Computed values

## InK₅Se₄ [P2₁/c, No. 14]
r2SCAN+rVV10 results
bulk modulus: 15 GPa

## WOF6 [Cm], (11-1) surface
r2SCAN+U+rVV10 results
γ_surf: 0.09 J/m^2

## GaBi₂I₄ [P4̄2₁m, No. 113]
r2SCAN, from the optical spectrum results
Drude plasma energy ħω_p: 1.78 eV

## Sn₂Ga₂O₇ [I4/m, No. 87]
HSE06 hybrid DFT results
computed bandgap energy: 3.48 eV

## Ga₆Ru₉Fe₂Ta [P3̄1m, No. 162], double counting: fixed, bands: r2scan, kelvin: 600
r2SCAN+DMFT at 600 K with a fixed double counting results
remark: sensitive to the assumed scattering
paramagnetic PF (DMFT, 600 K): 7.1 μW/(cm K²)

## LuErH₂O₂ [P4̄m2, No. 115]
r2SCAN meta-GGA results
volume per atom: 11.5 Å³ per atom

## LaNi2P2 [I4/mmm], (103) surface, no spin
r2SCAN meta-GGA results
work function: 3.39 eV

## SnPt₉Ti₂ [P3̄m1, No. 164]
isotropic Eliashberg theory in r2SCAN results
isotropic Eliashberg Tc (r2SCAN): 0.0 K